Relaxed structures from a DFT study of P on Ge's site next to a vacancy of O in GeO2 (P3121)

They can include metastable forms, forms that only their symmetry keeps from distorting, and reference structures, such as a clean host or a free molecule. Many lattices were held, and may come from another functional. Learned potentials proposed many of the starting structures, and made any amorphous part.

A supercell with the defect (23 Ge, 47 O and 1 P atoms, charge -1), relaxed in r2SCAN:
71
Lattice="0 -8.6383 -5.6746 0 8.6383 -5.6746 9.9746 0 5.6746" pbc="T T T"
O 0.711 1.123 -10.03
Ge 2.109 0.097 -9.511
O 1.224 -1.252 -8.849
O 3.153 0.75 -8.289
O 0.787 -3.916 -8.084
Ge 1.402 -2.384 -7.533
O 5.436 1.718 -7.082
O 0.498 1.784 -7.116
O 3.04 -2.708 -7.047
O 2.986 2.893 -6.492
O 0.481 6.928 -6.192
O 5.536 -1.918 -6.106
O 0.523 -1.832 -6.117
Ge 1.461 2.431 -5.787
Ge 6.315 2.399 -5.734
Ge 3.874 -2.132 -5.61
P 1.15 -6.325 -5.304
O 3.224 -0.561 -5.253
O 5.878 4.033 -5.289
O 8.172 -0.462 -5.171
O 0.784 3.945 -5.21
O 2.595 -6.122 -5.069
O 0.332 -5.033 -5.028
O 1.366 1.328 -4.437
O 6.226 1.334 -4.352
O 8.708 -3.068 -4.275
O 3.737 5.685 -4.322
O 3.624 -3.188 -4.227
Ge 4.762 4.3 -3.939
Ge 2.372 0.015 -3.827
Ge 7.203 0.024 -3.781
Ge 4.641 -4.534 -3.677
O 3.914 2.836 -3.698
O 6.173 -1.293 -3.291
O 1.184 -1.195 -3.284
O 8.447 3.124 -3.031
O 0.758 -3.86 -2.47
O 3.403 0.386 -2.517
O 5.713 4.69 -2.499
O 5.744 -3.906 -2.425
O 8.248 0.392 -2.415
Ge 3.933 -6.369 -2.176
Ge 1.342 -2.287 -1.935
Ge 6.296 -2.346 -1.9
Ge 3.75 2.141 -1.912
Ge 6.347 6.179 -1.886
Ge 8.977 -6.699 -1.79
Ge 8.762 1.934 -1.772
O 2.979 -2.58 -1.411
O 7.963 -2.556 -1.384
O 5.566 1.612 -1.431
O 8.011 5.926 -1.378
O 0.658 1.876 -1.073
O 8.004 -6.069 -0.508
O 5.46 -1.654 -0.52
O 7.998 2.511 -0.317
Ge 3.799 -1.883 -0.027
Ge 8.814 -1.936 0.005
Ge 6.274 2.248 -0.006
Ge 8.815 6.637 0.013
O 3.06 -0.371 0.45
O 8.249 -0.38 0.552
O 5.595 3.77 0.558
O 8.588 -2.976 1.404
O 6.216 1.289 1.492
Ge 9.797 4.289 1.876
Ge 9.507 -4.29 2.049
Ge 7.309 0.025 1.985
O 8.884 2.919 2.45
O 6.256 -1.258 2.52
O 8.421 0.379 3.318

A supercell with the defect (23 Ge, 47 O and 1 P atoms, charge -1), relaxed in HSE06:
71
Lattice="0 -8.6383 -5.6746 0 8.6383 -5.6746 9.9746 0 5.6746" pbc="T T T"
O 0.73 1.099 -10.033
Ge 2.123 0.092 -9.503
O 1.252 -1.239 -8.817
O 3.162 0.771 -8.311
O 0.792 -3.896 -8.106
Ge 1.395 -2.384 -7.526
O 5.421 1.739 -7.071
O 0.472 1.785 -7.104
O 3.014 -2.709 -7.02
O 2.957 2.882 -6.518
O 0.457 6.913 -6.218
O 5.511 -1.938 -6.117
O 0.493 -1.849 -6.134
Ge 1.453 2.418 -5.797
Ge 6.32 2.397 -5.738
Ge 3.866 -2.149 -5.603
P 1.148 -6.347 -5.305
O 5.888 4.016 -5.279
O 3.235 -0.588 -5.224
O 8.173 -0.493 -5.158
O 0.788 3.917 -5.201
O 2.591 -6.138 -5.082
O 0.328 -5.065 -5.009
O 1.385 1.308 -4.469
O 6.253 1.32 -4.379
O 8.732 -3.085 -4.295
O 3.754 5.664 -4.348
O 3.633 -3.215 -4.24
Ge 4.772 4.294 -3.946
Ge 2.378 0.016 -3.827
Ge 7.208 0.017 -3.79
Ge 4.646 -4.538 -3.671
O 3.936 2.838 -3.702
O 6.186 -1.285 -3.282
O 1.202 -1.187 -3.276
O 8.459 3.138 -3.006
O 0.753 -3.839 -2.492
O 3.382 0.415 -2.52
O 5.705 4.711 -2.516
O 5.728 -3.885 -2.43
O 8.237 0.413 -2.436
Ge 3.93 -6.363 -2.174
Ge 1.335 -2.282 -1.944
Ge 6.284 -2.339 -1.904
Ge 3.729 2.165 -1.918
Ge 6.336 6.179 -1.881
Ge 8.976 -6.697 -1.797
Ge 8.749 1.934 -1.773
O 2.955 -2.568 -1.402
O 7.935 -2.542 -1.372
O 5.527 1.626 -1.405
O 7.984 5.925 -1.362
O 0.638 1.864 -1.065
O 7.991 -6.073 -0.538
O 5.434 -1.658 -0.542
O 7.972 2.482 -0.329
Ge 8.801 -1.95 0.005
Ge 3.791 -1.893 -0.031
Ge 6.261 2.235 0.003
Ge 8.81 6.622 0.007
O 3.059 -0.402 0.473
O 8.245 -0.412 0.574
O 5.606 3.747 0.59
O 8.6 -3.004 1.383
O 6.226 1.268 1.483
Ge 9.811 4.285 1.871
Ge 9.512 -4.299 2.046
Ge 7.311 0.019 1.988
O 6.272 -1.251 2.545
O 8.914 2.926 2.46
O 8.417 0.398 3.303

A supercell with the defect (23 Ge, 47 O and 1 P atoms, charge -1), relaxed in PBEsol:
71
Lattice="0 -8.6383 -5.6746 0 8.6383 -5.6746 9.9746 0 5.6746" pbc="T T T"
O 0.707 1.125 -10.025
Ge 2.119 0.102 -9.512
O 1.221 -1.253 -8.862
O 3.163 0.735 -8.272
O 0.787 -3.922 -8.074
Ge 1.402 -2.378 -7.534
O 3.045 -2.722 -7.052
O 5.451 1.709 -7.086
O 0.51 1.782 -7.131
O 2.998 2.899 -6.48
O 0.491 6.94 -6.184
O 5.545 -1.912 -6.096
O 0.529 -1.817 -6.111
Ge 1.463 2.429 -5.787
Ge 6.317 2.403 -5.729
Ge 3.874 -2.132 -5.611
P 1.161 -6.323 -5.309
O 3.225 -0.551 -5.266
O 5.874 4.043 -5.289
O 8.168 -0.449 -5.185
O 0.789 3.955 -5.219
O 2.625 -6.14 -5.085
O 0.354 -5.01 -5.037
O 1.352 1.327 -4.431
O 8.702 -3.06 -4.271
O 6.213 1.342 -4.337
O 3.726 5.696 -4.306
O 3.616 -3.184 -4.219
Ge 4.752 4.301 -3.934
Ge 2.371 0.013 -3.828
Ge 7.203 0.025 -3.781
Ge 4.644 -4.533 -3.684
O 3.887 2.842 -3.686
O 6.162 -1.296 -3.3
O 1.173 -1.203 -3.298
O 8.444 3.12 -3.05
O 0.765 -3.87 -2.455
O 3.392 0.378 -2.501
O 5.708 4.682 -2.487
O 5.745 -3.918 -2.416
O 8.255 0.382 -2.41
Ge 3.939 -6.372 -2.172
Ge 1.345 -2.283 -1.936
Ge 6.293 -2.345 -1.901
Ge 3.75 2.135 -1.893
Ge 6.345 6.183 -1.888
Ge 8.974 -6.688 -1.79
Ge 8.766 1.936 -1.778
O 2.989 -2.586 -1.42
O 7.969 -2.556 -1.395
O 5.573 1.599 -1.427
O 8.019 5.925 -1.393
O 0.67 1.883 -1.09
O 8.016 -6.052 -0.491
O 5.469 -1.65 -0.509
O 8.013 2.523 -0.314
Ge 3.799 -1.883 -0.025
Ge 8.812 -1.93 0.004
Ge 6.284 2.249 -0.005
Ge 8.816 6.642 0.007
O 3.07 -0.356 0.437
O 8.245 -0.366 0.545
O 5.593 3.781 0.54
O 8.58 -2.97 1.411
O 6.217 1.309 1.511
Ge 9.8 4.294 1.874
Ge 7.31 0.032 1.99
Ge 9.514 -4.284 2.051
O 8.874 2.92 2.437
O 6.241 -1.253 2.512
O 8.424 0.376 3.331

A supercell with the defect (23 Ge, 47 O and 1 P atoms, charge -1), relaxed in RPBE:
71
Lattice="0 -8.6383 -5.6746 0 8.6383 -5.6746 9.9746 0 5.6746" pbc="T T T"
O 0.708 1.166 -10.019
Ge 2.113 0.1 -9.509
O 1.187 -1.266 -8.885
O 3.178 0.687 -8.247
O 0.799 -3.95 -8.062
Ge 1.412 -2.386 -7.538
O 3.071 -2.727 -7.066
O 5.473 1.666 -7.08
O 0.538 1.752 -7.132
O 3.02 2.912 -6.475
O 0.51 6.958 -6.168
O 5.564 -1.87 -6.086
O 0.559 -1.795 -6.099
Ge 1.474 2.439 -5.774
Ge 6.32 2.407 -5.72
Ge 3.88 -2.104 -5.609
P 1.183 -6.286 -5.313
O 3.224 -0.505 -5.287
O 5.861 4.058 -5.287
O 8.165 -0.419 -5.195
O 0.792 3.986 -5.228
O 2.647 -6.088 -5.064
O 0.373 -4.958 -5.074
O 1.311 1.345 -4.397
O 8.67 -3.048 -4.254
O 6.181 1.354 -4.308
O 3.702 5.73 -4.284
O 3.595 -3.164 -4.208
Ge 4.721 4.308 -3.926
Ge 2.354 0.018 -3.823
Ge 7.189 0.027 -3.771
Ge 4.638 -4.533 -3.693
O 3.811 2.865 -3.688
O 6.135 -1.305 -3.305
O 1.145 -1.215 -3.306
O 8.443 3.098 -3.077
O 3.393 0.345 -2.489
O 5.704 4.66 -2.469
O 0.781 -3.899 -2.447
O 5.769 -3.949 -2.413
O 8.271 0.351 -2.396
Ge 3.954 -6.395 -2.175
Ge 6.309 -2.361 -1.898
Ge 1.356 -2.293 -1.931
Ge 3.746 2.126 -1.871
Ge 6.343 6.181 -1.888
Ge 8.984 -6.692 -1.784
Ge 8.784 1.925 -1.778
O 3.016 -2.596 -1.423
O 8.002 -2.58 -1.404
O 5.606 1.576 -1.432
O 8.032 5.912 -1.4
O 0.712 1.889 -1.104
O 8.034 -6.039 -0.469
O 5.504 -1.633 -0.491
O 8.042 2.565 -0.313
Ge 3.815 -1.857 -0.023
Ge 8.826 -1.914 0.004
Ge 6.3 2.271 -0.013
Ge 8.817 6.655 0.01
O 3.084 -0.31 0.421
O 8.257 -0.333 0.533
O 5.598 3.82 0.513
O 8.561 -2.952 1.425
O 6.204 1.332 1.521
Ge 9.785 4.298 1.877
Ge 9.512 -4.279 2.046
Ge 7.303 0.039 1.992
O 8.832 2.925 2.437
O 6.211 -1.25 2.498
O 8.44 0.353 3.342
